First-principles data

According to binary-encounter-Bethe (BEB) theory on G0W0 levels//ωB97X-D3(BJ), gaseous RhCp(CO)(PH3) (name: carbonyl(cyclopentadienyl)(phosphine)rhodium) (remark: not checked against measurements) has a total ionization cross section at an incident electron energy of 50 eV of 26.2 Å², a total ionization cross section at an incident electron energy of 70 eV of 27.5 Å², a total ionization cross section at an incident electron energy of 100 eV of 26.6 Å², a total ionization cross section at an incident electron energy of 200 eV of 21.2 Å², a total ionization cross section at an incident electron energy of 500 eV of 12.5 Å² and a total ionization cross section at an incident electron energy of 1000 eV of 7.57 Å².
According to binary-encounter-Bethe (BEB) theory on G0W0 levels//ωB97X-D3(BJ), gaseous Cr(CO)5(NH3) (name: amminepentacarbonylchromium) (remark: not checked against measurements) has a total ionization cross section at an incident electron energy of 50 eV of 20.6 Å², a total ionization cross section at an incident electron energy of 70 eV of 22.8 Å², a total ionization cross section at an incident electron energy of 100 eV of 23.2 Å², a total ionization cross section at an incident electron energy of 200 eV of 19.8 Å², a total ionization cross section at an incident electron energy of 500 eV of 12.4 Å² and a total ionization cross section at an incident electron energy of 1000 eV of 7.71 Å².
According to binary-encounter-Bethe (BEB) theory on G0W0 levels//ωB97X-D3(BJ), gaseous Si(OSiH3) (name: (siloxo)silicon) (remark: not checked against measurements) has a total ionization cross section at an incident electron energy of 50 eV of 9.37 Å², a total ionization cross section at an incident electron energy of 70 eV of 9.53 Å², a total ionization cross section at an incident electron energy of 100 eV of 8.98 Å², a total ionization cross section at an incident electron energy of 200 eV of 6.83 Å², a total ionization cross section at an incident electron energy of 500 eV of 3.89 Å² and a total ionization cross section at an incident electron energy of 1000 eV of 2.32 Å².
At the binary-encounter-Bethe (BEB) theory on G0W0 levels//ωB97X-D3(BJ) level, gaseous MoO(NH2)2 (name: diamidooxomolybdenum) (remark: not checked against measurements; a ground state's spin is unsure) shows a total ionization cross section at an incident electron energy of 50 eV of 12.3 Å², a total ionization cross section at an incident electron energy of 70 eV of 13.0 Å², a total ionization cross section at an incident electron energy of 100 eV of 12.8 Å², a total ionization cross section at an incident electron energy of 200 eV of 10.4 Å², a total ionization cross section at an incident electron energy of 500 eV of 6.21 Å² and a total ionization cross section at an incident electron energy of 1000 eV of 3.79 Å².
According to binary-encounter-Bethe (BEB) theory on G0W0 levels//ωB97X-D3(BJ), gaseous In(EtCp)Me2 (name: (ethylcyclopentadienyl)dimethylindium) (remark: not checked against measurements) has a total ionization cross section at an incident electron energy of 50 eV of 28.6 Å², a total ionization cross section at an incident electron energy of 70 eV of 29.9 Å², a total ionization cross section at an incident electron energy of 100 eV of 28.8 Å², a total ionization cross section at an incident electron energy of 200 eV of 22.7 Å², a total ionization cross section at an incident electron energy of 500 eV of 13.4 Å² and a total ionization cross section at an incident electron energy of 1000 eV of 8.12 Å².
At the binary-encounter-Bethe (BEB) theory on Hartree-Fock orbitals with an ωB97M-V threshold level, gaseous Zr(SiMe3)(OMe)3 (name: trimethoxo(trimethylsilyl)zirconium) (remark: not checked against measurements) shows a total ionization cross section at an incident electron energy of 50 eV of 27.6 Å², a total ionization cross section at an incident electron energy of 70 eV of 29.4 Å², a total ionization cross section at an incident electron energy of 100 eV of 28.8 Å², a total ionization cross section at an incident electron energy of 200 eV of 23.1 Å², a total ionization cross section at an incident electron energy of 500 eV of 13.6 Å² and a total ionization cross section at an incident electron energy of 1000 eV of 8.30 Å².
According to binary-encounter-Bethe (BEB) theory on G0W0 levels//ωB97X-D3(BJ), gaseous Mo(CO)2(PMe3) (name: dicarbonyl(trimethylphosphine)molybdenum) (remark: not checked against measurements) has a total ionization cross section at an incident electron energy of 50 eV of 27.2 Å², a total ionization cross section at an incident electron energy of 70 eV of 28.4 Å², a total ionization cross section at an incident electron energy of 100 eV of 27.4 Å², a total ionization cross section at an incident electron energy of 200 eV of 21.6 Å², a total ionization cross section at an incident electron energy of 500 eV of 12.6 Å² and a total ionization cross section at an incident electron energy of 1000 eV of 7.65 Å².
According to binary-encounter-Bethe (BEB) theory on G0W0 levels//ωB97X-D3(BJ), gaseous Rh(CO)3 (name: tricarbonylrhodium) (remark: not checked against measurements) has a total ionization cross section at an incident electron energy of 50 eV of 14.0 Å², a total ionization cross section at an incident electron energy of 70 eV of 15.3 Å², a total ionization cross section at an incident electron energy of 100 eV of 15.4 Å², a total ionization cross section at an incident electron energy of 200 eV of 13.0 Å², a total ionization cross section at an incident electron energy of 500 eV of 8.03 Å² and a total ionization cross section at an incident electron energy of 1000 eV of 4.98 Å².
At the binary-encounter-Bethe (BEB) theory on G0W0 levels//ωB97X-D3(BJ) level, gaseous Ti(C5Me5)(OMe)2 (name: dimethoxo(pentamethylcyclopentadienyl)titanium) (remark: not checked against measurements) shows a total ionization cross section at an incident electron energy of 50 eV of 39.0 Å², a total ionization cross section at an incident electron energy of 70 eV of 41.3 Å², a total ionization cross section at an incident electron energy of 100 eV of 40.2 Å², a total ionization cross section at an incident electron energy of 200 eV of 32.1 Å², a total ionization cross section at an incident electron energy of 500 eV of 18.9 Å² and a total ionization cross section at an incident electron energy of 1000 eV of 11.5 Å².
At the binary-encounter-Bethe (BEB) theory on G0W0 levels//ωB97X-D3(BJ) level, gaseous HfCl2(NH2) (name: amidodichlorohafnium) (remark: not checked against measurements) shows a total ionization cross section at an incident electron energy of 50 eV of 14.0 Å², a total ionization cross section at an incident electron energy of 70 eV of 14.5 Å², a total ionization cross section at an incident electron energy of 100 eV of 13.8 Å², a total ionization cross section at an incident electron energy of 200 eV of 10.7 Å², a total ionization cross section at an incident electron energy of 500 eV of 6.17 Å² and a total ionization cross section at an incident electron energy of 1000 eV of 3.71 Å².
At the binary-encounter-Bethe (BEB) theory on G0W0 levels//ωB97X-D3(BJ) level, gaseous Zn(NEt2)2 (name: bis(diethylamido)zinc) (remark: not checked against measurements) shows a total ionization cross section at an incident electron energy of 50 eV of 29.6 Å², a total ionization cross section at an incident electron energy of 70 eV of 31.5 Å², a total ionization cross section at an incident electron energy of 100 eV of 30.9 Å², a total ionization cross section at an incident electron energy of 200 eV of 25.1 Å², a total ionization cross section at an incident electron energy of 500 eV of 15.2 Å² and a total ionization cross section at an incident electron energy of 1000 eV of 9.36 Å².
According to binary-encounter-Bethe (BEB) theory on G0W0 levels//ωB97X-D3(BJ), gaseous Zr(O)H (name: hydridooxozirconium) (remark: not checked against measurements) has a total ionization cross section at an incident electron energy of 50 eV of 7.67 Å², a total ionization cross section at an incident electron energy of 70 eV of 7.87 Å², a total ionization cross section at an incident electron energy of 100 eV of 7.54 Å², a total ionization cross section at an incident electron energy of 200 eV of 5.95 Å², a total ionization cross section at an incident electron energy of 500 eV of 3.50 Å² and a total ionization cross section at an incident electron energy of 1000 eV of 2.13 Å².